- alpha-quartz SiO₂ (space group #154), bismuth at the silicon position, spin magnetic moments of 1 and 0 μB in charge states 0 and -1, respectively: r2SCAN meta-GGA (remark: one vibration describes it poorly; such barriers missed their lab check, and real ones can be far lower) classical barrier to hole trapping by the defect in charge state -1, from configuration-coordinate curves 0.96 eV, Marcus barrier for hole capture in charge state -1 0.33 eV